* non-crystalline B0.62Ba0.33Zr0.05O1.36: r²SCAN (remark: a learned potential made the glass) static dielectric constant 9.06